DFT results

ThMn3Au2 in P6/mmm, #191; r2SCAN; energy lowering from the most stable collinear to a spiral spin structure 8.5 meV per magnetic atom; spin rotation per unit length along the spiral propagation direction 435 ° per nm; real-space periodicity of the spiral magnetic order 8 angstrom; canting angle from collinear alignment of the spin spiral's closest spins that rotate relative to each other 60 °
K2Ba2SCl4 in Cmc21, #36; r2SCAN; D_calc 2.89 g/cm3; decomposition energy ΔEd (compound minus competing phases) 68 meV/atom; cohesion energy 4.00 eV/atom
NbMoSn2 in Cmmm, #65; r2SCAN; enthalpy of formation 0.0 eV/atom
Ca2Fe3RuGe4 in P1, #1; r2SCAN; enthalpy of formation -0.4 eV/atom
BaFeSbSe4 in P21/c, #14; r2SCAN; D_calc 5.16 g/cm3; cohesion energy 3.70 eV/atom
Mg2MnRuN4 in C2/m, #12; r2SCAN; D_calc 5.76 g/cm3; decomposition energy ΔEd (compound minus competing phases) 51 meV/atom; cohesion energy 4.58 eV/atom; total density of states (TDOS) at EF 0.13 per eV per atom
TiGeRuO6 in P42nm, #102; r2SCAN; calculated electronic band gap 0.8 eV
Ba2Ag4O3 in P63/mmc, #194; r2SCAN; volume 20 Å³/atom
InGeSi in P-3, #147; r2SCAN; volume 24 Å³/atom
Rb2PaNbS6 in Fm-3m, #225; HSEsol; calculated electronic band gap 0.5 eV
Sr3C4Te in Immm, (130) surface; r2SCAN; ionization energy 4.4 eV
La5Cr5O14 in C2/c; r2SCAN+U; total magnetic moment per atom 0.0 μB/atom